According to DFT (PBE), a PdNiGeSi(010) slab (#31) (11.1 Å slab) (remark: doubtful: it includes the strain energy of another functional's geometry) has a surface energy of 1.28 J/m².

According to DFT (LDA), the (101) surface of MnSn2 (I4/mcm) (8.2 Å film) (remark: doubtful: it includes the strain energy of another functional's geometry) has a surface energy of 1.09 J/m².

At the DFT (PBE) level, a ZrCo₆Ge₆(101̄1) slab (#191) (7.6 Å slab) shows a surface energy of 1.47 J/m².

At the PBEsol+D3(BJ) level, the (0001) surface of Si3As3N (P63/m) (5.7 Å film) (remark: doubtful: it includes the strain energy of another functional's geometry) shows a surface energy of 0.60 J/m².

At the AM05 level, a rhombohedral cadmium metastannate(112̄0) slab (8.2 Å slab) (remark: doubtful: it includes the strain energy of another functional's geometry) shows a surface energy of 1.11 J/m².

At the PET-OMat-S (machine-learned potential) level, the (110) surface of Pt2CdZn (P4/mmm) (8.2 Å film) shows a surface energy of 1.19 J/m².

According to optB86b-vdW, the (110) surface of IrNi2Cu (Pmmm) (8.5 Å film) (remark: doubtful: it includes the strain energy of another functional's geometry) has a surface energy of 2.27 J/m².

At the DFT (PBE) level, an ordered Sc₀.₅In₀.₅N(101̄0) slab (#166) (3.8 Å slab) (remark: doubtful: it includes the strain energy of another functional's geometry) shows a surface energy of 1.63 J/m².

According to DFT (PBE), a HfTaNbC₃(010) slab (#44) (4.5 Å slab) (remark: doubtful: it includes the strain energy of another functional's geometry) has a surface energy of 1.78 J/m².

According to PET-OMAD-S (machine-learned potential), a molybdenum(110) slab (#229) (11.2 Å slab) has a surface energy of 3.00 J/m². As measured, Mo (Im-3m) has a mean surface energy of 1.96 J/m² (at melting point).

At the DFT (PBEsol) level, a Ni₃Al₄(001) slab (#12) (4.5 Å slab) shows a surface energy of 1.64 J/m².

At the MACE-MPA-0 (machine-learned potential) level, the (11-20) surface of In2AlNP2 (P3m1) (7.7 Å film) shows a surface energy of 0.61 J/m².

At the DFT (PBE) level, a rutile germanium dioxide(001) slab (#136) (7.2 Å slab) (remark: doubtful: it includes the strain energy of another functional's geometry) shows a surface energy of 2.02 J/m².

At the PET-OMAD-S (machine-learned potential) level, the (010) surface of MnP-type PdSi (Pnma) (13.8 Å film) shows a surface energy of 1.51 J/m².

According to DFT (LDA), an AlFe(110) slab (#221) (4.0 Å slab) (remark: doubtful: it includes the strain energy of another functional's geometry) has a surface energy of 2.37 J/m².

According to optB88-vdW, a Si₂CGe(112̄0) slab (#156) (3.5 Å slab) (remark: doubtful: it includes the strain energy of another functional's geometry) has a surface energy of 0.43 J/m².

At the PBE+D2 level, an yttrium monotelluride(112̄0) slab (#194) (10.6 Å slab) (remark: doubtful: it includes the strain energy of another functional's geometry) shows a surface energy of 0.93 J/m².

According to DFT (r2SCAN), a Cu₃AlIn₂O₆(010) slab (#12) (14.2 Å slab) (remark: doubtful: it includes the strain energy of another functional's geometry) has a surface energy of 1.22 J/m².

According to DFT (r2SCAN), a GeC₅Si₂(010) slab (#8) (4.5 Å slab) has a surface energy of 2.53 J/m².

According to rigid-ion Morse (force field), an ordered Mg₀.₇₅Zn₀.₂₅O(110) slab (#123) (6.3 Å slab) has a surface energy of 1.08 J/m².

According to PW91, a Si₅C(112̄0) slab (#156) (5.4 Å slab) (remark: doubtful: it includes the strain energy of another functional's geometry) has a surface energy of 0.91 J/m².

According to DFT (PBEsol), a hafnium silicate(110) slab (#216) (5.8 Å slab) has a surface energy of 1.54 J/m².

According to PET-OMat-S (machine-learned potential), the (110) surface of TaNbN2 (Cmc21) (12.3 Å film) has a surface energy of 2.60 J/m².

According to DFT (PBE), a L12 Cu₃Pt(111) slab (6.5 Å slab) has a surface energy of 1.38 J/m².

At the PW91 level, the (111) surface of fluorite-type CoSi2 (Fm-3m) (12.3 Å film) (remark: doubtful: it includes the strain energy of another functional's geometry) shows a surface energy of 1.47 J/m².

At the DFT (PBE) level, a TiIrSi₂(100) slab (#31) (5.9 Å slab) (remark: doubtful: it includes the strain energy of another functional's geometry) shows a surface energy of 1.45 J/m².

According to r2SCAN+D4, the (11-20) surface of AlCu (P-6m2) (8.3 Å film) (remark: doubtful: it includes the strain energy of another functional's geometry) has a surface energy of 1.46 J/m².

According to DFT (PBE), an ordered Mg₀.₂₅Cd₀.₂₅Zn₀.₅O(112̄0) slab (#156) (5.0 Å slab) has a surface energy of 0.89 J/m².

At the DFT (r2SCAN) level, the (11-20) surface of In3NPAs (P3m1) (6.0 Å film) shows a surface energy of 0.58 J/m².

According to MACE-MPA-0 (machine-learned potential), an ordered Hf₀.₅Zr₀.₅O₂(010) slab (#59) (7.2 Å slab) has a surface energy of 0.88 J/m².

At the DFT (LDA) level, the (11-20) surface of MgTiB4 (P6/mmm) (9.0 Å film) shows a surface energy of 3.72 J/m².

According to DFT (PBEsol), an ordered Zr₀.₅Ti₀.₅GeSi(100) slab (#5) (6.6 Å slab) has a surface energy of 1.73 J/m².